Q: What does r2SCAN give for Hf₃VFe₄ (space group P4/mmm) (remark: doubtful)?
A: The elastic constant C13 is 80.19 GPa, the elastic constant C33 is 255.6 GPa, the elastic constant C44 is 60.10 GPa, the largest spin moment on one atom is 2.404 μB, the orbital moment of the most magnetic element is 0.028 μB and the Poisson's ratio (Hill average) is 0.262.

Task: estimate the PBEsol result for Fe7SnAl4 (space group P-3m1).
Answer: elastic constant C13 68.20 GPa, elastic constant C33 258.2 GPa, elastic constant C44 60.38 GPa, largest spin moment on one atom 2.242 μB, Poisson's ratio (Hill average) 0.286 and longitudinal speed of sound in a polycrystal 5.908 km/s